DFT results

## Ag$_{3}$Ca$_{4}$Ge (R$\bar{3}$m, rhombohedral), +1.6% strain along [11$\bar{2}$0], no Poisson relaxation
PBEsol results
average DOS within approximately ±0.2 eV of the Fermi level: 0.431 states/eV per atom
strain-induced change in total energy: 1.431 meV atom⁻¹
σ$_{uniaxial}$ (tensile > 0): 1.276 GPa

## TiFeNiZn (F-43m), on the lattice of TiFeNiAl
PBEsol results
average DOS within approximately ±0.2 eV of the Fermi level: 0.318 states/eV per atom
mean Fermi speed: 2.760 10⁵ m/s
polycrystalline shear modulus in the Voigt-Reuss-Hill approximation: 81.44 GPa
VRH Young's modulus: 212.3 GPa
elastic tensor component C$_{11}$: 254.4 GPa
elastic tensor component C$_{12}$: 142.7 GPa

## ScPt5In2 (I4/mmm), -0.75% biaxial strain in the (001) plane
LDA results
average DOS within approximately ±0.2 eV of the Fermi level: 0.295 states/eV per atom

## Co$_{2}$YCaSi (Imm2, orthorhombic)
PBEsol results
average DOS within approximately ±0.2 eV of the Fermi level: 0.677 states/eV per atom
polycrystalline shear modulus in the Voigt-Reuss-Hill approximation: 37.18 GPa
VRH Young's modulus: 97.32 GPa
Voigt-Reuss-Hill Poisson ratio ν$_{VRH}$: 0.309
longitudinal wave speed c$_{L}$ in a polycrystal: 5.057 km s⁻¹
polycrystalline transverse sound velocity: 2.660 km s⁻¹